Computed values

Sc13Hf15N29 (P1) | r2SCAN+rVV10 | enthalpy of formation: -2.2 eV/atom
Zr4Pb3C2 (P63/mmc) | DFT (r2SCAN) | enthalpy of formation: -0.6 eV/atom
Ru2HfGa (R-3m) | DFT (r2SCAN) | density: 12.31 g/cc | E_coh: 6.09 eV/atom | DOS at the Fermi level: 0.484 per eV per atom
Cu2ZnGeTe4 (I-42m) | r2SCAN+rVV10 | enthalpy of formation: -0.2 eV/atom
PdSiTe2 (I-42d), (111) surface plane | DFT (r2SCAN) | surface energy per unit area: 0.2 J/m2
CsCu2PaS4 (C2/m), elements: Cs and Pa | hybrid DFT (HSE06) | ΔE for the lowest-energy Cs↔Pa site swap: 5.29 eV
In4GeS4 (Pa-3) | hybrid DFT (HSE06) | calculated direct band gap: 2.02 eV | calculated Eg^SOC: 1.97 eV
CoSn (Pnma) | DFT (r2SCAN) | density: 8.70 g/cc | E_coh: 3.85 eV/atom
CsDyRh4Ge4 (P4/mmm) | DFT (r2SCAN) | weighted surface energy of the Wulff shape: 0.66 J/m2 | proportion of the equilibrium particle surface occupied by the dominant facet type: 60 % | equilibrium crystal shape (ECS) flatness: 3.1 | Wulff shape elongation: 1 | Wulff crystal sphericity: 0.75 | nanoparticle formation energy (size 5 nm): -0.574 eV/atom
ScIrS3 (R-3) | DFT (r2SCAN) | density: 5.96 g/cc | ΔE vs. competing phases: 105 meV atom⁻¹ | E_coh: 5.25 eV/atom
NbSbO5 (P21/c) | DFT-PBEsol | magnetic moment: 0.0 μB/atom
Ru2W3O12 (Cmm2) | DFT (r2SCAN) | magnetic moment: 0.0 μB/atom
SnVO4 (Cmmm) | r2SCAN+rVV10 | largest local moment: 0.81 μ_B | spontaneous magnetization: 0.18 T | energy of the lowest non-ferromagnetic order relative to the ferromagnetic state: 2 meV per magnetic atom
Nb2Pd2Be15 (R-3m) | r2SCAN+rVV10 | B0: 156 GPa
Ti33Ge2Si13 (F222) | DFT (r2SCAN) | enthalpy of formation: -0.6 eV/atom
Al8As6S3 (Cmc21), (010) surface plane | r2SCAN+rVV10 | ionisation energy: 6.0 eV